{"compound": "substitutional Si on the C site near the interface of nitrided SiO2 on 4H-SiC(11-20)", "system": "3.8 Å into the 4H-SiC from interface 2, at a site bonded to 4 Si", "method": "DFT-HSE06", "remark": "one site in one model; one charge is only metastable; this method missed its lab check", "defect level (+2/+1) above EV of 4H-SiC [eV]": -0.04, "+2/+1 defect level measured down from the conduction-band bottom of 4H-SiC [eV]": 3.17, "ε(+2/+1) − E_VBM, a-SiO2 [eV]": 2.56, "separation between the amorphous SiO2 conduction-band edge and the +2/+1 trap level, EC − Et [eV]": 4.91}
{"compound": "interstitial C near the interface of Al2O3 on 4H-SiC(0001)", "system": "4.0 Å into the amorphous Al2O3 from interface 2, the C face, (000-1), of 4H-SiC against Al2O3, bonded to 1 Al + 2 O at charge +2, bonded to 5 Al at charge -4", "method": "DFT-HSE06", "remark": "one site in one model; a metastable level; includes a wider rearrangement of the stack; not converged with the cell's size; its depth differs with its charge; this method missed its lab check", "defect level (-1/-2) above EV of 4H-SiC [eV]": 1.95, "-1/-2 defect level measured down from the conduction-band bottom of 4H-SiC [eV]": 1.19, "ε(-1/-2) − E_VBM, a-Al2O3 [eV]": 4.03, "separation between the amorphous Al2O3 conduction-band edge and the -1/-2 trap level, EC − Et [eV]": 1.41}